Simulation summary

When GaZn$_{4}$Zr$_{5}$ (P4/mmm) is calculated with DFT (r2SCAN), the Ga-site V$_{zz}$ is -5.14 ×10²¹ V/m², the gallium electric field gradient (EFG) asymmetry parameter is 0.00, the Ga NQCC (absolute value) is 21.3 MHz and the highest NQR transition frequency for Ga is 10.6 MHz.

When PtRh$_{4}$Fe$_{5}$ (P4/mmm) is calculated with DFT (r2SCAN), the minimum iron–rhodium bond distance d$_{min}$ is 2.58 Å and the minimum iron–platinum bond distance d$_{min}$ is 2.63 Å.

When ordered Mg$_{0.5}$Cd$_{0.5}$Se (R3m) is calculated with r2SCAN+rVV10, the m* of holes parallel to the (001) plane is 0.59 m_e and the hole effective mass along the c axis is 4.1 m_e.

We ran r2SCAN+rVV10 on KBrF (I4/mmm) and found that its K-site V$_{zz}$ is 0.67 ×10²¹ V/m², its potassium electric field gradient (EFG) asymmetry parameter is 0.00, its K NQCC (absolute value) is 0.982 MHz, its highest NQR transition frequency for K is 0.491 MHz, its Br-site V$_{zz}$ is 97.8 ×10²¹ V/m² and its bromine electric field gradient (EFG) asymmetry parameter is 0.00.

When Al$_{2}$CuRu (P4/mmm) is calculated with DFT (r2SCAN), the avg. Bader vol. (Ru) is 24.4 Å³, the avg. Bader vol. (Cu) is 15.9 Å³ and the avg. Bader vol. (Al) is 5.9 Å³.

We ran DFT (r2SCAN) on Ni$_{9}$LaSi$_{2}$ (I4$_{1}$/amd) and found that its V/N is 12.3 Å³/atom.

When PdCa$_{3}$As$_{2}$ (Pnma) is calculated with DFT (r2SCAN), the ΔE(VB1–VB2) is 0.00 eV.

When Ga$_{3}$InAg$_{3}$ (P6$_{3}$/mmc) is calculated with DFT (r2SCAN), the avg. Bader charge (Ag) is -0.24 e, the avg. Bader charge (In) is 0.50 e and the avg. Bader charge (Ga) is 0.08 e.